compound  space group  system  theory  surface energy σ [J/m^2]
(101̄)-oriented monoclinic gold fluoride Au₃F₈ surface  No. 14  outermost layer F, subsurface AuF₂  r²SCAN+rVV10  0.51
(112̄0)-oriented rhombohedral HgGaSbTe surface  No. 160  outermost layer HgGaSbTe, subsurface HgGaSbTe  r²SCAN+rVV10  0.41
SrCu2O3  Cmmm  (101) surface, ending in SrCu2O3 over SrCu2O3  r2SCAN  0.94
verbeekite (PdSe₂)  -  (110) slab, outermost layer half a plane of Pd, subsurface Se  r2SCAN  0.65
(201)-oriented monoclinic vanadium selenide V₂Se surface  No. 12  outermost layer Se, subsurface V and V  r2SCAN  1.08
(0001)-oriented hexagonal yttrium germanide Y₅Ge₃ surface  No. 193  outermost layer half a plane of Y, subsurface Y₃Ge₃  r2SCAN  1.19
CuSe2  Pnnm  (010) surface, ending in Se over Cu  r2SCAN  0.23
LiCoF4  P21/c  (001) surface, ending in F over F and LiCo  r²SCAN+U  0.66
(101)-oriented tetragonal ZnGa₂GeN₄ surface  No. 121  outermost layer half a plane of Zn, subsurface N  r2SCAN  2.52
(010)-oriented beta-Sr₂GeN₂ surface  -  outermost layer Sr, subsurface N  r2SCAN  0.65
(101̄0)-oriented hexagonal zirconium iron gallium germanide Zr₃Fe₃GaGe₂ surface  No. 189  outermost layer Zr, subsurface Ge  r2SCAN  2.11
(112̄0)-oriented trigonal barium ruthenium oxide BaRu₂O₆ surface  No. 162  outermost layer 2 O, subsurface O  r2SCAN  0.89
(101̄0)-oriented hexagonal zinc molybdenum nitride ZnMoN₂ surface  No. 186  outermost layer ZnMoN₂, subsurface ZnMoN₂  r2SCAN  2.60
Ba5CrN5  C2/m  (001) surface, ending in Ba over N  r²SCAN+rVV10  0.37
(114)-oriented D023 TiAl₃ surface  -  outermost layer TiAl₃, subsurface TiAl₃  r2SCAN  1.46
(001)-oriented tetragonal SrSi₂ surface  -  outermost layer Si, subsurface Sr  r2SCAN  1.11
(100)-oriented orthorhombic neodymium telluride Nd₂Te₃ surface  No. 62  outermost layer Te, subsurface Nd and Te  r²SCAN+rVV10  0.67
(110)-oriented Heusler Co₂ZnGe surface  -  outermost layer Co₂ZnGe, subsurface Co₂ZnGe  r2SCAN  1.49
(213̄0)-oriented wurtzite CuH surface  -  outermost layer CuH, subsurface CuH  r2SCAN  0.52
(010)-oriented monoclinic strontium thulium tantalum oxide Sr₂TmTaO₆ surface  No. 14  outermost layer O, subsurface O and SrO  r2SCAN  1.37
(110)-oriented orthorhombic hafnium titanium nitride HfTiN surface  No. 65  outermost layer half a plane of N, subsurface Hf  r2SCAN  2.72
(100)-oriented monoclinic lanthanum vanadium oxide La₅V₂O₁₂ surface  No. 5  outermost layer 2 La, subsurface 4 O  r²SCAN+U  1.18
BaMg2Si2O7  C2/c  (11-2) surface, ending in Ba over BaO and 4 O  r2SCAN  1.01
La6SnP4  Cmcm  (010) surface, ending in Sn (out of LaSn) over 2 La, La (out of LaSn) and 2 P  r²SCAN+rVV10  1.44